Formula, Space group, Theory, Remark, PbO–PbS mixing energy (Pbcm endmembers as reference) [meV per atom]
Pb4S3O, Pm, PBE, doubtful: it includes the strain energy of another functional's geometry, 90.91